Computed values

formula, symmetry, system, method, result
Sc8P3OS4, "R-3m, rhombohedral", -, r2SCAN, average volume per atom 17.3 Å³/atom
alpha-HfSb2, -, antimony-121 Mössbauer spectra, r2SCAN, average isomer shift relative to InSb -0.22 mm/s
C9H11NO6S, "P-1, triclinic", -, r²SCAN + spin-orbit coupling, valence-band spin splitting Δ_v 0.00 meV; linear-in-k valence-band spin-splitting parameter 0.00 eV Å; spin splitting Δ_CB 0.00 meV; conduction band spin splitting parameter α_c 0.00 eV Å
Pt8Ge2B, "C2/m, monoclinic", -, r2SCAN, C_abs/V of a small sphere in water (400–700 nm) 15 μm²/μm³; C_abs/V of a small sphere in water (700–1350 nm) 4.4 μm²/μm³
LiCrGeS3, "P21/m, monoclinic", -, r²SCAN+rVV10, enthalpy of formation -0.96 eV/atom
KIn2PuCl6, C2, -, r²SCAN+U, magnetization M 0.50 μB/atom
Na3ReBr8, C222, -, HSE06, calculated bandgap energy 0.00 eV
DyTeI, "Pmmn, orthorhombic", -, r²SCAN+rVV10 shifted to the HSE06 gap, long-wavelength refractive index 2.49; high-frequency dielectric constant ε_∞ 6.22; optical constant n at 589 nm 2.77; double refraction at long wavelengths 0.236; birefringence at 589 nm 0.424; direct optical absorption onset E_onset at 1 μm⁻¹ 2.78 eV